[SOGGA11] ZrTi3Ta4Ge4 (space group #38): average volume per atom = 18 Å3/atom